Computed values

RPBE//r²SCAN+rVV10 gives bare Nb(110) (0.92 nm² cell) a work function of 4.38 eV.

HSE06 (partly with r²SCAN force constants) + T-matrix and Boltzmann transport gives the point defect Cr_Al in wurtzite AlN (charge -1, 4 unpaired electrons, no free-carrier scattering, averaged over directions) (remark: the same calculation in r2SCAN missed its lab check on dopants that give free carriers; the defect's scattering is probably a little low; leaves out scattering by the defect's spin or reorientation) a lattice thermal conductivity at 300 K (1e17 defects/cm³) of 339 W/(m K), a lattice thermal conductivity at 300 K (1e18 defects/cm³) of 327 W/(m K), a lattice thermal conductivity at 300 K (1e19 defects/cm³) of 269 W/(m K), a lattice thermal conductivity at 300 K (1e20 defects/cm³) of 141 W/(m K) and a lattice thermal conductivity at 300 K (1e21 defects/cm³) of 45.9 W/(m K).

HSE06-D3(BJ)//r²SCAN+rVV10 predicts that the reaction Hf* + F* + Ga(NMe2)3(g) → Hf(NMe2)* + GaF(NMe2)2(g) at a top Hf atom (originally bonded to 6 F) on HfF4(-111) slab (1.78 nm² cell) (remark: not checked against measurements) has a reaction energy of the ligand's uptake of -0.01 eV.

binary-encounter-Bethe (BEB) theory on G0W0 levels//ωB97X-D3(BJ) gives gaseous SbHCl (name: chlorohydridoantimony) (remark: not checked against measurements) an electron-impact ionization rate coefficient (Maxwellian electrons, kT = 2 eV) of 4.2e-16 m³/s, an electron-impact ionization rate coefficient (Maxwellian electrons, kT = 3 eV) of 3e-15 m³/s, an electron-impact ionization rate coefficient (Maxwellian electrons, kT = 5 eV) of 1.7e-14 m³/s and an electron-impact ionization rate coefficient (Maxwellian electrons, kT = 10 eV) of 7.6e-14 m³/s.

PBEsol gives Ru-site Co at the commensurate RuAl(110)/TiN(111) heterointerface, Ti-terminated on the TiN side (one solute atom per 1.64 nm², matched at 13:21 surface cells, rotated by 11.3°, TiN strained by 1.7% and -1.2%) (remark: not checked against measurements; an idealized interface, with no sites tried inside the TiN) a segregation energy from a substitutional site in bulk RuAl (negative if bound) (most stable site) of -0.09 eV.

HSE06 gives the (Al_In–Zn_In) defect complex in bixbyite In2O3 [Ia-3] (charge 0, spin 1/2, on the In site with 6 O at a mean 2.18 Å and the In site with 6 O at a mean 2.19 Å, about C1 symmetry, nucleus: In with 6 O at 2.12 to 2.24 Å, 2.24 Å from the atom with the most spin) (remark: a lower, rearranged state exists) a quadrupole coupling eQVzz/h of ¹¹⁵In of -162 MHz, a field-gradient asymmetry η of 0.33, a net spin on the atom (in its Voronoi cell) of -0.007 electrons, a net s spin on the atom (in its PAW sphere) of -0.004 electrons and a net p spin on the atom (in its PAW sphere) of -0.005 electrons.

r²SCAN+rVV10//rev-vdW-DF2 predicts that the reaction MoCp2Cl2* → MoCp2Cl* + Cl* on Mo(110) precovered with 11.4 H per nm² (1.75 nm² cell) (remark: the same calculation in rev-vdW-DF2 missed its lab check on clean surfaces' barriers; an adsorbed state may be short-lived; the top lies below the separated reactants or products) has an activation barrier from the adsorbed reactant of -0.08 eV.

RPBE//rev-vdW-DF2 predicts that the reaction Me-amd* → CH3NC(CH2)NCH3* + H* on Al/Cu-terminated θ-CuAl2(101) (Me-amd: N,N'-dimethylacetamidinate) has an activation barrier from the adsorbed reactant of 1.70 eV.